Simulation summary

| Compound | Method | Remark | Result |
|---|---|---|---|
| Ti2AlC(0001) deposited on LaSF(001) | r2SCAN+rVV10 | this method failed a lab check: work of separation | ideal work of separation (W_sep) 2.43 J m⁻² |
| Na(110) deposited on FeSn(10-10) | r2SCAN+rVV10 | - | ideal work of separation (W_sep) 1.29 J m⁻²; smallest cross-interface atomic separation 3.14 angstrom; contact potential -1.38 eV |
| Mo(111) deposited on WSi2(110) | r2SCAN+rVV10 | - | ideal work of separation (W_sep) 4.53 J m⁻²; smallest cross-interface atomic separation 2.35 angstrom; contact potential -0.337 eV |
| ZnTiO3(0001) covered by WSi2(110) | r2SCAN+rVV10 with HSE06 band edges | this method failed a lab check: a barrier's change between two metals on one substrate | Schottky barrier to the conduction band 1.49 eV; Schottky barrier to the valence band 3.27 eV |